| Crystal | Space group | Functional | Energy of mixing from InGa5P3As3 and InGa5P3Sb3 in the Pm structure [meV/atom] |
|---|---|---|---|
| InGa5P3Sb2As | Pm | DFT-PBEsol | 3.266 |